Crystal & Symmetry & Method & Result \\
\hline
Ir$_2$ZrSi & No. 63 & DFT-r2SCAN & stiffness matrix element C$_{44}$ 81.6 GPa; stiffness matrix element C$_{55}$ 130 GPa; stiffness matrix element C$_{66}$ 122 GPa \\
La$_4$PtAg$_3$ & No. 123 & DFT-r2SCAN & stiffness matrix element C$_{11}$ 85.3 GPa; stiffness matrix element C$_{12}$ 48.0 GPa; stiffness matrix element C$_{13}$ 50.9 GPa; stiffness matrix element C$_{33}$ 82.9 GPa; stiffness matrix element C$_{44}$ 13.6 GPa; stiffness matrix element C$_{66}$ 19.0 GPa \\
TiV$_{15}$O$_{24}$ & No. 1 & r2SCAN+U & stiffness matrix element C$_{44}$ 92.4 GPa; stiffness matrix element C$_{55}$ 99.5 GPa; stiffness matrix element C$_{66}$ 95.2 GPa; stiffness matrix element C$_{14}$ -5.5 GPa; stiffness matrix element C$_{15}$ 1.6 GPa; stiffness matrix element C$_{16}$ -4.7 GPa \\
BaIrSi & No. 64 & DFT-r2SCAN & stiffness matrix element C$_{11}$ 84.5 GPa; stiffness matrix element C$_{12}$ 31.2 GPa; stiffness matrix element C$_{13}$ 30.9 GPa; stiffness matrix element C$_{22}$ 175 GPa; stiffness matrix element C$_{23}$ 118 GPa; stiffness matrix element C$_{33}$ 171 GPa \\
Sr$_2$Al$_2$Si$_3$ & No. 12 & DFT-r2SCAN & stiffness matrix element C$_{11}$ 106 GPa; stiffness matrix element C$_{12}$ 24.6 GPa; stiffness matrix element C$_{13}$ 27.9 GPa; stiffness matrix element C$_{22}$ 94.6 GPa; stiffness matrix element C$_{23}$ 40.5 GPa; stiffness matrix element C$_{33}$ 101 GPa \\
Mg$_3$TiRh$_4$ & No. 123 & DFT-r2SCAN & stiffness matrix element C$_{11}$ 256 GPa; stiffness matrix element C$_{12}$ 98.4 GPa; stiffness matrix element C$_{13}$ 101 GPa; stiffness matrix element C$_{33}$ 227 GPa; stiffness matrix element C$_{44}$ 77.6 GPa; stiffness matrix element C$_{66}$ 74.4 GPa \\
YZnGa & P63mc & DFT-r2SCAN & stiffness matrix element C$_{11}$ 171 GPa; stiffness matrix element C$_{12}$ 46.9 GPa; stiffness matrix element C$_{13}$ 44.5 GPa; stiffness matrix element C$_{33}$ 122 GPa; stiffness matrix element C$_{44}$ 77.8 GPa \\
HfNbAs & No. 62 & DFT-r2SCAN & stiffness matrix element C$_{44}$ 110 GPa; stiffness matrix element C$_{55}$ 76.7 GPa; stiffness matrix element C$_{66}$ 128 GPa \\
orthorhombic lanthanum indate & - & DFT-r2SCAN & stiffness matrix element C$_{11}$ 245 GPa; stiffness matrix element C$_{12}$ 118 GPa; stiffness matrix element C$_{13}$ 128 GPa; stiffness matrix element C$_{22}$ 219 GPa; stiffness matrix element C$_{23}$ 116 GPa; stiffness matrix element C$_{33}$ 245 GPa \\
Ba$_2$SnTe$_5$ & No. 62 & r2SCAN+rVV10 & stiffness matrix element C$_{11}$ 59.2 GPa; stiffness matrix element C$_{12}$ 16.6 GPa; stiffness matrix element C$_{13}$ 16.4 GPa; stiffness matrix element C$_{22}$ 71.4 GPa; stiffness matrix element C$_{23}$ 15.9 GPa; stiffness matrix element C$_{33}$ 47.6 GPa \\
RbGa$_2$P$_5$O$_{16}$ & No. 7 & DFT-r2SCAN & stiffness matrix element C$_{46}$ -3.7 GPa \\
germanium monoxide (GeO) & No. 29 & r2SCAN+rVV10 & stiffness matrix element C$_{11}$ 65.5 GPa; stiffness matrix element C$_{12}$ 4.3 GPa; stiffness matrix element C$_{13}$ -2.9 GPa; stiffness matrix element C$_{22}$ 33.1 GPa; stiffness matrix element C$_{23}$ 12.4 GPa; stiffness matrix element C$_{33}$ 107 GPa \\
CaLa$_2$Ni$_9$ & No. 160 & DFT-r2SCAN & stiffness matrix element C$_{11}$ 188 GPa; stiffness matrix element C$_{12}$ 99.3 GPa; stiffness matrix element C$_{13}$ 79.2 GPa; stiffness matrix element C$_{33}$ 200 GPa; stiffness matrix element C$_{44}$ 45.5 GPa; stiffness matrix element C$_{14}$ 8.6 GPa \\
YSc$_2$Pd$_4$Ga & No. 166 & DFT-r2SCAN & stiffness matrix element C$_{11}$ 166 GPa; stiffness matrix element C$_{12}$ 77.6 GPa; stiffness matrix element C$_{13}$ 76.0 GPa; stiffness matrix element C$_{33}$ 107 GPa; stiffness matrix element C$_{44}$ 21.0 GPa; stiffness matrix element C$_{14}$ -2.7 GPa \\
La$_4$Cu$_2$N & No. 12 & DFT-r2SCAN & stiffness matrix element C$_{11}$ 66.8 GPa; stiffness matrix element C$_{12}$ 38.8 GPa; stiffness matrix element C$_{13}$ 38.9 GPa; stiffness matrix element C$_{22}$ 78.7 GPa; stiffness matrix element C$_{23}$ 45.0 GPa; stiffness matrix element C$_{33}$ 87.1 GPa \\
Pd$_2$Au$_2$Zn$_5$ & No. 2 & DFT-r2SCAN & stiffness matrix element C$_{45}$ -8.3 GPa; stiffness matrix element C$_{46}$ 6.3 GPa; stiffness matrix element C$_{56}$ 0.0 GPa \\
PtC$_6$N$_4$H$_{12}$Cl$_2$ & No. 2 & r2SCAN+rVV10 & stiffness matrix element C$_{45}$ 2.5 GPa; stiffness matrix element C$_{46}$ -9.1 GPa; stiffness matrix element C$_{56}$ -2.3 GPa \\
La$_4$ScIn$_3$ & No. 139 & DFT-r2SCAN & stiffness matrix element C$_{11}$ 64.1 GPa; stiffness matrix element C$_{12}$ 11.6 GPa; stiffness matrix element C$_{13}$ 42.3 GPa; stiffness matrix element C$_{33}$ 78.1 GPa; stiffness matrix element C$_{44}$ 38.5 GPa; stiffness matrix element C$_{66}$ 8.4 GPa \\
C$_{24}$H$_{48}$N$_2$O$_2$ & No. 2 & r2SCAN+rVV10 & stiffness matrix element C$_{45}$ -1.0 GPa; stiffness matrix element C$_{46}$ 0.6 GPa; stiffness matrix element C$_{56}$ 0.1 GPa \\
CaNi$_2$RuO$_6$ & No. 146 & r2SCAN+U & stiffness matrix element C$_{11}$ 253 GPa; stiffness matrix element C$_{12}$ 134 GPa; stiffness matrix element C$_{13}$ 103 GPa; stiffness matrix element C$_{33}$ 205 GPa; stiffness matrix element C$_{44}$ 63.6 GPa; stiffness matrix element C$_{14}$ 7.4 GPa \\
CuPSe$_4$ & No. 15 & r2SCAN+rVV10 & stiffness matrix element C$_{11}$ 88.8 GPa; stiffness matrix element C$_{12}$ 9.6 GPa; stiffness matrix element C$_{13}$ 20.6 GPa; stiffness matrix element C$_{22}$ 14.2 GPa; stiffness matrix element C$_{23}$ 9.1 GPa; stiffness matrix element C$_{33}$ 20.2 GPa \\
Rh$_5$Zn$_4$In & No. 123 & DFT-r2SCAN & stiffness matrix element C$_{11}$ 266 GPa; stiffness matrix element C$_{12}$ 151 GPa; stiffness matrix element C$_{13}$ 153 GPa; stiffness matrix element C$_{33}$ 273 GPa; stiffness matrix element C$_{44}$ 106 GPa; stiffness matrix element C$_{66}$ 110 GPa \\
La$_2$Al$_2$Ge & No. 63 & DFT-r2SCAN & stiffness matrix element C$_{44}$ 44.1 GPa; stiffness matrix element C$_{55}$ 64.2 GPa; stiffness matrix element C$_{66}$ 43.9 GPa \\
Nb$_8$Al & No. 69 & DFT-r2SCAN & stiffness matrix element C$_{44}$ 53.4 GPa; stiffness matrix element C$_{55}$ 40.5 GPa; stiffness matrix element C$_{66}$ 50.6 GPa \\